DFT results

[DFT (r2SCAN)] CuScSe2 in P3m1: net spin moment = 0.00 Bohr magnetons per atom
[r2SCAN+rVV10] Tl2HgTe2 in Ibam: net spin moment = 0.00 Bohr magnetons per atom